strontium monotelluride (SrTe) in P6$_{3}$/mmc by DFT-HSE06 (remark: without LO-TO splitting) => maximum zone-center phonon frequency (no LO-TO splitting) 165 cm-1